formula, symmetry, case, theory, remark, result
Cu3Sr, No. 194, -, PET-MAD-S 1.6 (machine-learned potential), -, volume 19.7 A^3/atom
Ag2SbSc, No. 123, "neutral antisite Sb on the Sc sublattice, 32-atom cell", r²SCAN+SOC, -, mean density of states in a window of roughly ±0.4 eV centred on E_F 0.301 states/eV per atom
SSe3SnTi, No. 6, "2D slab, 1 layer", r2SCAN, doubtful: it includes the strain energy of another functional's geometry, ΔH_f -0.82 eV per atom
MgCu2Zn4, I4/mmm, "(100) surface, 9.5 Å film", HSE06, doubtful, mean density of states in a window of roughly ±0.2 eV centred on E_F 0.193 states/eV per atom
Bi2F8Fe, No. 12, "neutral missing F atom (2-fold site), 33-atom cell", r2SCAN, -, mean radial displacement of the defect's first coordination shell (positive outward) -0.461 angstrom; largest displacement of a host atom 0.610 angstrom
Sr2SnO2S2, C2/m, "(010) surface, 7.6 Å film", HSE06, -, average nearest-neighbor distance 2.223 angstrom; film thickness measured between the outermost atomic centers 6.085 angstrom; closest atom–atom distance 1.938 angstrom
Ag4Cu, No. 87, "(100) slab, 9.5 Å film", HSE12, -, calculated energy band gap 0.00 eV
BaGe3Zn, No. 107, -, BEEF-vdW, -, mean density of states in a window of roughly ±0.4 eV centred on E_F 0.324 states/eV per atom
AgMg2Y, No. 216, "(110) slab, 7.4 Å film", r²SCAN+D3(BJ)+SOC, doubtful: it includes the strain energy of another functional's geometry, surface energy σ 1.15 J/m2
indium(III) chloride (InCl3), -, 2D slab, PBEsol, -, E_vac − E_VBM 8.14 eV
W2MoVO8, Cmm2, -, LDA, -, mean density of states in a window of roughly ±0.4 eV centred on E_F 0.398 states/eV per atom
CrF6MgRb, No. 149, "(11-20) slab, 7.8 Å film", PBEsol+U, -, net spin moment 0.33 μB/atom
AsBa2La2Sb, No. 63, -, HSEsol, -, volume 35.0 A^3/atom
8H-zinc sulphide, No. 186, "I on the S site (site 1 of 4), 1 in 32", r2SCAN, -, substitution energy 2.92 eV
BeCd3HgS5, No. 1, -, HSE06, -, ΔH_f -0.70 eV per atom
Zr3S3Se2Te, Cm, -, LDA, doubtful: it includes the strain energy of another functional's geometry, ΔH_f -1.50 eV per atom